Calculated properties

DFT-HSE06 predicts that monoclinic GaZnAgS3 [Cm] (under biaxial strain of +2% in the (001) plane) has a calculated band gap Eg of 1.86 eV.
DFT-HSE06 gives hexagonal Fe2CuAuO4 [P-6m2] a calculated band gap Eg of 1.00 eV.
DFT-HSE06 gives tetragonal AuCs2H5 [I4mm] a calculated band gap Eg of 2.34 eV.
RS-DDH gives orthorhombic SnPbS2 [Amm2] (under biaxial strain of +1% in the (001) plane, other dimensions fixed) a calculated band gap Eg of 1.08 eV. Experiment gives unstrained SnPbS2 (Pnma) an optical gap of 1.05 eV.
DFT-HSE06 gives hexagonal cadmium selenide [P6_3/mmc] (remark: doubtful) a calculated band gap Eg of 0.82 eV. In the lab, CdSe (α, P63mc) shows a band gap of 1.74 eV (298 K).
r2SCAN+rVV10 gives Ti2WMoCo8 [P3m1] (remark: doubtful) a calculated band gap Eg of 0.00 eV.
r2SCAN+D3(BJ) gives monoclinic C10H4Bi2S2 [P2_1/c] (under biaxial strain of +2% in the (001) plane, other dimensions fixed) a calculated band gap Eg of 0.00 eV.
DFT-r2SCAN predicts that tetragonal barium magnesium tungstate [P4/mmm] (P4/mmm ordered phase, 67% dissimilar pairs) has a calculated band gap Eg of 1.63 eV.
DFT-HSE06 predicts that CoPtNi3Al3 [Amm2] (+1.5% biaxial strain in the (010) plane) has a calculated band gap Eg of 0.00 eV.
SCAN predicts that cubic CdNiMg2 [Fm-3m] (keeping the Mg2NiCu lattice) has a calculated band gap Eg of 0.00 eV.
vdW-DF3-opt1 gives tetragonal V5S2 [I4/mmm] a calculated band gap Eg of 0.00 eV.
vdW-DF-C09 predicts that CoCu3Al6 [P3m1] has a calculated band gap Eg of 0.00 eV.
DFT-r2SCAN gives rhombohedral Ga3In2P4As [R3m] a calculated band gap Eg of 0.65 eV.
DD-r2SCANH predicts that triclinic tungsten thiotetrabromide [P-1] (2 GPa) has a calculated band gap Eg of 2.32 eV.
evGW@r2SCAN gives monoclinic HfIn2SiO7 [Cm] (under uniaxial strain of +1.6% in the [001] direction) a calculated band gap Eg of 5.50 eV.
evGW0@r2SCAN gives BaPtO3 [P6322] a calculated band gap Eg of 4.28 eV.